First-principles data

With HISS, we obtain for N-vacancy defect near the interface between Al2O3 and Al0.25Ga0.75N(0001) (4.0 Å into the Al0.25Ga0.75N from interface 1, the Ga face, (0001), of Al0.25Ga0.75N against Al2O3, total charge +1, reaction: the N vacancy + H2 → 2 H on its cations) (remark: one path at one site in one model; the H2 is bound to the site; not checked against measurements) a barrier height for the reverse reaction of 2.04 eV.
With DFT (PBEsol), we obtain for the band of the N-C stretch of CH2 bonded to C and N (mixed with the C-C stretch of CH3 bonded to C; rock of CH3 bonded to C; the lower in wavenumber of 2 such; one mode per cell) at the reacting site before the step N-Hf(NH2)(NEtMe)2* + NH3 → N-Hf(NH2)2(NEtMe)* + HNEtMe (earlier: Hf(NEtMe)4 binds at N-H and loses NEtMe as HNEtMe, then NH3 replaces the grafted group's NEtMe with NH2, releasing HNEtMe) on β-Si3N4(0001) with 6.0 NH2 and 6.0 NH per nm² (1.5 nm² cell) (remark: not checked against measurements; rough, from few k-points) an absolute IR intensity A per cell (E ∥ surface, both directions summed) of 7.8 km/mol.